When monoclinic KNa2B3O6 (space group C2/c) is calculated with r2SCAN, the energy above competing phases is 17 meV/atom. We ran r²SCAN+rVV10 on Pt5HgSe (space group P4/mmm) and found that its formation energy is 0.03 eV/atom. We ran PBE on cubic YMgAu2 (space group Fm-3m) (wavelength: 633, thickness: 10) and found that its chroma C* is 12, its share of sunlight that a flat surface absorbs is 29 %, its transmittance of daylight through a film 10 nm thick is 49 %, its width of the hyperbolic range of photon energy is 0.00 eV and its contrast of the reflectance between polarisations at 633 nm is 0 points. We ran anisotropic Eliashberg theory in PBEsol on hexagonal Ti2AlO (space group P63/mmc) and found that its superconducting temperature by anisotropic Eliashberg theory is 5.1 K. When URu3C (space group Pm-3m) (wavelength: 633, thickness: 10) is calculated with PBEsol, from the optical spectrum, the plasma energy of the free electrons is 3.78 eV. We ran r2SCAN on tetragonal RaHBr (space group P4/nmm) and found that its highest vibration at Γ, without the longitudinal shift is 831 cm⁻¹, its frequency of the strongest infrared line is 683 cm⁻¹, its share of the strongest infrared line in the strength of all is 70 %, its strength of the strongest infrared line is 2482 km/mol per formula unit and its strength per volume of all the infrared lines is 42.64 km/mol per Å³. When orthorhombic Sc2Se2S (space group Immm) is calculated with r²SCAN+rVV10, the formation energy is -2.02 eV/atom. We ran r²SCAN+rVV10 on tetragonal CsGaCl4 (space group I41/a) and found that its formation energy is -1.82 eV/atom. We ran HSE06 on rhombohedral CdCN2 (space group R-3m) and found that its computed least direct gap is 3.73 eV. When tetragonal YBi2O4Cl (space group P4/mmm) is calculated with r2SCAN, the formation energy is -2.23 eV/atom. We ran r²SCAN+rVV10 on trigonal CsBiSnSe3 (space group P3m1) and found that its formation energy is -0.76 eV/atom. When LaY (space group P4/mmm) is calculated with r2SCAN, the volume is 35.3 Å³/atom. We ran r²SCAN+rVV10 on Na2CuSbCl6 (space group R3) and found that its lowest optical vibration at Γ is 56 cm⁻¹ and its highest vibration at Γ, with the longitudinal shift is 295 cm⁻¹. When CaRhBeSi2 (space group P4/nmm) is calculated with PBE, the volume is 16.1 Å³/atom. When tetragonal NiSi3P4 (space group I-42m) is calculated with r2SCAN, the share of the lattice thermal conductivity that is tunnelling between modes at 300 K by the Boltzmann equation in r2SCAN is 0.0 %, the ratio of the best direction's lattice thermal conductivity to the worst's at 300 K by the Boltzmann equation in r2SCAN is 1.15, the lattice thermal conductivity in its worst direction at 300 K by the Boltzmann equation in r2SCAN is 41.98 W/(m K), the mean width of the phonons, as a share of their frequency, at 300 K by the Boltzmann equation in r2SCAN is 0.4 %, the lattice thermal conductivity in its best direction at 300 K by the Boltzmann equation in r2SCAN is 48.48 W/(m K) and the free path beyond which half of the heat is carried at 300 K by the Boltzmann equation in r2SCAN is 225.8 nm. When monoclinic K2Sr2ThO5 (space group C2/m) is calculated with HSE06, the computed band gap is 5.15 eV. We ran r²SCAN+rVV10 on orthorhombic K2Se3 (space group Immm) and found that its formation energy is -0.91 eV/atom. We ran r2SCAN on ScTaS4 (space group P2) and found that its formation energy is -1.53 eV/atom. We ran PBEsol on CaTaN2 (space group R-3m) and found that its phonon-limited resistivity at 300 K along the best direction is 34.20 μΩ cm, its ratio of the highest to the lowest resistivity by direction is 1.74, its phonon-limited resistivity at 77 K by Ziman's formula is 5.57 μΩ cm, its rise of the phonon-limited resistivity with temperature at 300 K is 0.41 % per K, its Drude lifetime of the electrons at 300 K is 4.1 fs and its plasma energy in PBEsol is 5.45 eV. We ran PBEsol on orthorhombic MoAlSi (space group Fdd2) and found that its mean linear thermal expansion at 300 K in the full quasi-harmonic approximation by PBEsol is 7.5 10⁻⁶/K and its share of the other modes' expansion at 300 K that stiffening modes cancel, by PBEsol is 0.0 %. Experiment gives MoAlSi (TaSi2 type, P6222) a linear thermal expansion coefficient of 8.9 10⁻⁶/K (along a, mean up to 800 C, X-ray lattice parameters). We ran r2SCAN on KBa2H2I3 (space group I4/mmm) and found that its computed band gap is 3.49 eV. When ErS (space group Fm-3m) is calculated with PBEsol, Reuss's bound at 300 K, the Reuss bulk modulus at 300 K by PBEsol is 107.1 GPa. Experimentally, it has a bulk modulus of 101.5 GPa (isothermal, static compression). We ran r²SCAN+rVV10 on Pt2H (space group P-6m2) and found that its formation energy is 0.03 eV/atom. We ran r2SCAN on trigonal Hg3As4O12 (space group P-31m) and found that its electronic permittivity by r2SCAN is 4.25.